Computed values

[optB86b-vdW] Ta5Rh (P4/mmm), +2% biaxial strain in the (001) plane: density of states within about 0.2 eV of the Fermi level = 0.814 states/eV per atom, energy relative to the unstrained cell = 12.29 meV/atom, mean in-plane stress, positive in tension = 5.672 GPa
[LDA] Rb₂HgGeSe₄ (I-4): electron effective mass = 0.24 electron masses
[r2SCAN] AuPbAsO₄ (P-1): volume = 16.3 Å³ per atom
[rSCAN] Y₄SiSeS₂ (P2/m): density of states within about 0.2 eV of the Fermi level = 0.327 states/eV per atom
[optB88-vdW] TaNb₆Au (Pm-3) (remark: doubtful: the average over energy may be far from the value at the Fermi level itself, and can even change the other way): density of states within about 0.2 eV of the Fermi level = 1.391 states/eV per atom
[TASK] GdAlO₃ (R-3c): magnetic moment = 1.40 μB per atom
[GAM] TaRu5Si4 (P4/mmm), +1.5% biaxial strain in the (110) plane: volume = 13.0 Å³ per atom
[PBEsol0] InGaZnO₄ (R3m), -2% uniaxial strain along [0001]: computed band gap = 3.70 eV; vs experiment: unstrained InGaZnO4 (R-3m): band gap = 3.5 eV (single crystal)